Computed values

| formula | symmetry | case | method | calculated Eg [eV] | experiment |
|---|---|---|---|---|---|
| 3C-gallium(III) phosphide | - | (001) biaxial strain, ε = -1.2% | GW (G₀W₀@PBE) | 2.07 | unstrained GaP (zincblende, F-43m): band gap 2.25 eV (300 K) |
| m-hafnia | - | +3% uniaxial strain parallel to [010] | HSE06@PBE | 5.87 | unstrained HfO2 (monoclinic, P21/c): band gap 6.0 eV (approximate) |
| ordered HfS1.75Se0.25 | #156 | (0001) biaxial strain, ε = -2.25% | PBE+D3(BJ) | 0.48 | - |
| N2 Ta1 V1 | #156 | - | WC | 0.00 | - |